Relaxed structures from a DFT study of the reaction SiH3* + H* → SiH2* + H2(g) (elimination from an adsorbed fragment; the group's H leaves with the other site's H) at an atom of a step's edge and a top atom bonded to it (C-SiH3 and Si-H) on otherwise H-covered 4H-SiC(0001) with bilayer steps

They can include metastable forms and reference structures, such as a clean host or a free molecule. Learned potentials proposed many of the starting structures, and made any amorphous part.

A slab (C80H66Si81), relaxed in r2SCAN+rVV10 with the first 96 atoms held:
227
Lattice="12.2996 0 0 0 21.3035 0 0 0 22.5" pbc="T T F"
H 0 1.775 6
H 3.075 1.775 6
H 6.15 1.775 6
H 9.225 1.775 6
H 1.537 4.438 6
H 4.612 4.438 6
H 7.687 4.438 6
H 10.762 4.438 6
H 0 7.101 6
H 3.075 7.101 6
H 6.15 7.101 6
H 9.225 7.101 6
H 1.537 9.764 6
H 4.612 9.764 6
H 7.687 9.764 6
H 10.762 9.764 6
H 0 12.427 6
H 3.075 12.427 6
H 6.15 12.427 6
H 9.225 12.427 6
H 1.537 15.09 6
H 4.612 15.09 6
H 7.687 15.09 6
H 10.762 15.09 6
H 0 17.753 6
H 3.075 17.753 6
H 6.15 17.753 6
H 9.225 17.753 6
H 1.537 20.416 6
H 4.612 20.416 6
H 7.687 20.416 6
H 10.762 20.416 6
C 0 1.775 7.08
C 3.075 1.775 7.08
C 6.15 1.775 7.08
C 9.225 1.775 7.08
C 1.537 4.438 7.08
C 4.612 4.438 7.08
C 7.687 4.438 7.08
C 10.762 4.438 7.08
C 0 7.101 7.08
C 3.075 7.101 7.08
C 6.15 7.101 7.08
C 9.225 7.101 7.08
C 1.537 9.764 7.08
C 4.612 9.764 7.08
C 7.687 9.764 7.08
C 10.762 9.764 7.08
C 0 12.427 7.08
C 3.075 12.427 7.08
C 6.15 12.427 7.08
C 9.225 12.427 7.08
C 1.537 15.09 7.08
C 4.612 15.09 7.08
C 7.687 15.09 7.08
C 10.762 15.09 7.08
C 0 17.753 7.08
C 3.075 17.753 7.08
C 6.15 17.753 7.08
C 9.225 17.753 7.08
C 1.537 20.416 7.08
C 4.612 20.416 7.08
C 7.687 20.416 7.08
C 10.762 20.416 7.08
Si 0 0 7.707
Si 3.075 0 7.707
Si 6.15 0 7.707
Si 9.225 0 7.707
Si 1.537 2.663 7.707
Si 4.612 2.663 7.707
Si 7.687 2.663 7.707
Si 10.762 2.663 7.707
Si 0 5.326 7.707
Si 3.075 5.326 7.707
Si 6.15 5.326 7.707
Si 9.225 5.326 7.707
Si 1.537 7.989 7.707
Si 4.612 7.989 7.707
Si 7.687 7.989 7.707
Si 10.762 7.989 7.707
Si 0 10.652 7.707
Si 3.075 10.652 7.707
Si 6.15 10.652 7.707
Si 9.225 10.652 7.707
Si 1.537 13.315 7.707
Si 4.612 13.315 7.707
Si 7.687 13.315 7.707
Si 10.762 13.315 7.707
Si 0 15.978 7.707
Si 3.075 15.978 7.707
Si 6.15 15.978 7.707
Si 9.225 15.978 7.707
Si 1.537 18.641 7.707
Si 4.612 18.641 7.707
Si 7.687 18.641 7.707
Si 10.762 18.641 7.707
C 0 0.005 9.546
C 3.075 0.004 9.546
C 6.15 0.004 9.546
C 9.225 0.005 9.546
C 1.538 2.647 9.578
C 4.612 2.646 9.578
C 7.687 2.647 9.578
C 10.762 2.648 9.578
C 0 5.295 9.601
C 3.077 5.296 9.598
C 6.148 5.295 9.598
C 9.225 5.295 9.601
C 1.538 7.967 9.601
C 4.612 7.991 9.626
C 7.687 7.967 9.601
C 10.762 7.967 9.603
C 0.001 10.643 9.609
C 3.076 10.648 9.621
C 6.149 10.648 9.621
C 9.224 10.643 9.609
C 1.531 13.326 9.586
C 4.612 13.325 9.586
C 7.693 13.325 9.586
C 10.762 13.32 9.596
C -0.001 15.996 9.6
C 3.075 15.995 9.6
C 6.15 15.995 9.6
C 9.226 15.996 9.6
C 1.537 18.676 9.649
C 4.612 18.676 9.649
C 7.688 18.676 9.649
C 10.762 18.677 9.649
Si 0 1.754 10.172
Si 3.075 1.753 10.172
Si 6.15 1.753 10.172
Si 9.225 1.754 10.172
Si 1.538 4.398 10.228
Si 4.612 4.397 10.227
Si 7.687 4.398 10.228
Si 10.762 4.398 10.23
Si 0 7.064 10.233
Si 3.077 7.065 10.229
Si 6.148 7.065 10.229
Si 9.224 7.064 10.233
Si 1.538 9.743 10.244
Si 7.687 9.743 10.244
Si 10.762 9.743 10.243
Si 0.001 12.429 10.205
Si 3.069 12.441 10.192
Si 6.156 12.441 10.192
Si 9.224 12.429 10.205
Si 1.536 15.101 10.212
Si 4.612 15.1 10.213
Si 7.689 15.101 10.212
Si 10.762 15.1 10.214
Si 0 17.771 10.245
Si 3.075 17.771 10.245
Si 6.15 17.771 10.245
Si 9.225 17.772 10.244
Si 4.613 9.78 10.311
Si 1.537 20.494 10.256
Si 4.612 20.494 10.256
Si 7.687 20.494 10.256
Si 10.762 20.495 10.256
H 0.008 12.463 11.697
H 3.049 12.51 11.67
H 6.173 12.51 11.671
H 9.217 12.463 11.697
H 1.536 15.087 11.702
H 4.613 15.086 11.703
H 7.688 15.087 11.702
H 10.762 15.093 11.705
H 0 17.736 11.736
H 3.075 17.736 11.736
H 6.15 17.736 11.736
H 9.225 17.736 11.736
C 0 1.583 12.047
C 3.075 1.582 12.047
C 6.15 1.582 12.047
C 9.225 1.583 12.047
C 1.536 4.285 12.114
C 4.612 4.283 12.115
C 7.689 4.285 12.115
C 10.762 4.289 12.117
C 0 6.986 12.12
C 3.074 6.968 12.109
C 6.151 6.968 12.109
C 9.225 6.986 12.12
C 1.542 9.62 12.116
C 7.684 9.619 12.116
C 10.763 9.631 12.118
C 4.613 9.678 12.242
Si 1.537 0.514 12.346
Si 4.612 0.514 12.346
Si 7.688 0.514 12.346
Si 10.762 0.514 12.346
H 1.555 10.631 12.547
H 7.671 10.63 12.547
H 10.762 10.645 12.545
Si -0.001 3.357 12.718
Si 3.074 3.356 12.718
Si 6.151 3.356 12.718
Si 9.226 3.357 12.718
Si 1.535 6.073 12.731
Si 4.613 6.07 12.728
Si 7.691 6.073 12.731
Si 10.762 6.08 12.734
Si -0.001 8.763 12.749
Si 9.226 8.763 12.749
Si 3.06 8.724 12.755
Si 6.166 8.724 12.755
Si 4.618 11.04 13.58
H 3.424 11.913 13.556
H 5.831 11.888 13.567
H 1.537 21.197 13.697
H 4.612 21.196 13.697
H 7.688 21.197 13.698
H 10.763 21.195 13.696
H 0.001 3.347 14.208
H 3.074 3.347 14.208
H 6.151 3.347 14.208
H 9.224 3.347 14.208
H 1.541 6.085 14.222
H 4.613 6.092 14.219
H 7.684 6.085 14.222
H 10.762 6.088 14.225
H 3 8.674 14.242
H 6.225 8.676 14.242
H 0 8.769 14.239
H 9.225 8.769 14.239
H 4.606 10.35 14.89
